Task: estimate the r²SCAN result for Na2BaNI in No. 123.
Answer: E_form -0.71 eV/atom